## Al2InSb3 (space group Cc), Sb_i center
r2SCAN+rVV10 with HSE06 band edges results
remark: further charges may be stable
transition level above valence band (0/-1): 0.68 eV
transition level below conduction band (0/-1): 0.94 eV

## calcium ferrite-type Al2MgO4 (space group Pnma), N_O center, 4c site (0.3, 0.25, 0.83)
r2SCAN with HSE06 band edges results
emission width at 300 K (electron capture at charge 0): 0.87 eV

## B-O5Ta2, Au_Ta center, in the growth environment that most promotes this defect
r2SCAN with HSE06 band edges results
formation energy with Fermi level at valence band top (charge +3): 2.75 eV
formation energy with Fermi level at valence band top (charge +1): 3.50 eV
formation energy with Fermi level at valence band top (charge 0): 4.48 eV
formation energy with Fermi level at valence band top (charge -1): 6.63 eV
formation energy with Fermi level at valence band top (charge -2): 8.92 eV
formation energy with Fermi level at valence band top (charge -3): 12.11 eV

## 2H-S2Ta, dilute Zr_Ta center
r2SCAN+rVV10 results
remark: with a chemical potential of -3.16 eV for the replaced atom
heat of solution from its element: -3.91 eV

## zinc-blende CdTe (space group F-43m), Ag_i migration, q=+1
r²SCAN results
migration barrier (in all three dimensions): 0.14 eV

## Al2MgS4 (space group R-3m), N_S center, 6c site (0, 0, 0.12)
r2SCAN+rVV10 with HSE06 band edges results
remark: further charges may be stable
unpaired electrons (charge 0): 1
unpaired electrons (charge -1): 0.00

## ordered ferroelectric Hf0.5Zr0.5O2 (space group Pc), Co_i migration, q=0, unpaired electrons: 1
HSE results
migration barrier (along [1 0 0]): 1.67 eV

## Ga2GeMgN4 (space group I-42m), Mg_Ga center
r2SCAN with HSE06 band edges results
remark: further charges may be stable
unpaired electrons (charge 0): 1
unpaired electrons (charge -1): 0.00